Simulation summary

With TM, we obtain for Sn4PdPt [P4/mmm, tetragonal] an electronic density of states near the Fermi level (within about 0.2 eV) of 0.367 states/eV per atom. With r2SCAN, we obtain for GaNiPtCo [P4/nmm, tetragonal] an electronic density of states near the Fermi level (within about 0.2 eV) of 0.690 states/eV per atom, a DOS spin polarization near E_F of -67.72 % and a maximum atom-resolved spin moment of 1.560 Bohr magnetons. Calculations on Al3Cu2Ir2 [I4mm, tetragonal] (on the lattice of Co2Cu2Al3) with PBEsol yield an electronic density of states near the Fermi level (within about 0.2 eV) of 0.203 states/eV per atom. Calculations on Ni3Co3Mo2 [P-6m2, hexagonal] (on the lattice of Mo2Ru3Ni3) with r2SCAN yield an electronic density of states near the Fermi level (within about 0.2 eV) of 1.110 states/eV per atom. Calculations on Ti2ReS2Se4 [P3m1, trigonal] with LDA+SOC yield an electronic density of states near the Fermi level (within about 0.2 eV) of 0.392 states/eV per atom. Calculations on B19 IrMo with OFR2 yield an electronic density of states near the Fermi level (within about 0.2 eV) of 0.673 states/eV per atom and a Fermi velocity averaged over the Fermi surface of 5.506 10⁵ m/s. Calculations on Co4GeSi [P4/mmm, tetragonal] (on the lattice of Pt4GeSi) with r2SCAN yield an electronic density of states near the Fermi level (within about 0.2 eV) of 0.605 states/eV per atom and a maximum atom-resolved spin moment of 1.499 Bohr magnetons. With PBEsol, we obtain for Al3Pd4La2Si [P-4m2, tetragonal] (remark: doubtful) an electronic density of states near the Fermi level (within about 0.2 eV) of 0.651 states/eV per atom.